DFT results

the calcium bismuth scandium telluride CaBiSc3Te4 [P2/m] was studied in DFT (r2SCAN), where its net magnetization equals 0.00 μB/atom.

the sodium iron arsenide NaFeAs [P4/nmm] was studied in r²SCAN+rVV10, where its net magnetization equals 0.00 μB/atom.

Within DFT (r2SCAN), Lu2Cu2Se3S [P21] is found to have a net magnetization of 0.00 μB/atom.

the bismuth iron iridium oxide BiFeIrO6 [P312] was studied in r²SCAN+U, where its net magnetization equals 0.00 μB/atom.

Within DFT (PBEsol), the potassium sodium titanium fluoride KNaTiF6 [P4/nmm] is found to have a net magnetization of 0.00 μB/atom.

Within DFT (PBE), CaCN2 [R-3m] is found to have a net magnetization of 0.00 μB/atom.

Na3Nb3O6(BO3)2 [P31m] was studied in DFT (r2SCAN), where its net magnetization equals 0.00 μB/atom.

the sodium barium iodide NaBaI3 [Cmcm] was studied in DFT (r2SCAN), where its net magnetization equals 0.00 μB/atom.

the barium silver fluoride BaAgF4 [I4/mcm] was studied in r²SCAN+rVV10, where its net magnetization equals 0.00 μB/atom.

CsMnI3 [P63/mmc] was studied in r²SCAN+U+rVV10, where its net magnetization equals 0.00 μB/atom.

Within DFT (PBE), Tl3SnF5 [I4cm] is found to have a net magnetization of 0.00 μB/atom.

Ca3Co2O5Br2 [I4/mmm] was studied in r²SCAN+rVV10, where its net magnetization equals 0.00 μB/atom.

Within r²SCAN+U, LiCr(BF4)F2 [P-1] is found to have a net magnetization of 0.00 μB/atom.

Within DFT (PBE), ScNiB2 [Pnma] is found to have a net magnetization of 0.00 μB/atom.

SrCa(CO3)2 [P-1] was studied in DFT (r2SCAN), where its net magnetization equals 0.00 μB/atom.

Within DFT (PBE), intermetallic BaU2Au6 [P6/mmm] is found to have a net magnetization of 0.00 μB/atom.

Li6B5C7 [P-62m] was studied in DFT (PBE), where its net magnetization equals 0.00 μB/atom.

Within DFT (r2SCAN), Na7Cu2F11 [P-1] is found to have a net magnetization of 0.00 μB/atom.

Within r²SCAN+U, HeCoF3 [Cmmm] is found to have a net magnetization of 0.00 μB/atom.

perovskite-type RbNbO3 [Amm2] was studied in DFT (r2SCAN), where its net magnetization equals 0.00 μB/atom.

Within DFT (r2SCAN), the lanthanum iron rhenium oxide La3Fe2Re2O12 [P1] (remark: the magnetic order is undecided) is found to have a net magnetization of 0.26 μB/atom.

Ni3AsO6 [P2/m] was studied in r²SCAN+U, where its net magnetization equals 0.10 μB/atom.

Within HSEsol, the cesium silver gold chloride Cs2AgAuCl6 [P4/mmm] is found to have a net magnetization of 0.00 μB/atom.

Within DFT (r2SCAN), the scandium vanadium silicide ScVSi [P4/nmm] is found to have a net magnetization of 0.20 μB/atom.

Within DFT (PBEsol), the lithium tin sulfide LiSnS2 [P-3m1] is found to have a net magnetization of 0.00 μB/atom.

Within r²SCAN+U, the rubidium manganese fluoride RbMn2F8 [P2/m] is found to have a net magnetization of 0.64 μB/atom.

Within DFT (PBE), the uranium osmium carbide U2OsC2 [I4/mmm] is found to have a net magnetization of 0.00 μB/atom.

Sr2GaSbO6 [R-3] was studied in DFT (r2SCAN), where its net magnetization equals 0.00 μB/atom.

Within r²SCANh, the lead fluoride PbF2 [I4/mmm] is found to have a net magnetization of 0.00 μB/atom.

Within r²SCAN+rVV10, the lanthanum osmium iodide La6OsI10 [P-1] is found to have a net magnetization of 0.00 μB/atom.

Within r²SCAN+U, Li2CoTeO6 [P1] (remark: the magnetic order is undecided) is found to have a net magnetization of 0.10 μB/atom.

Within DFT (r2SCAN), ScAsO4 [I41/a] is found to have a net magnetization of 0.00 μB/atom.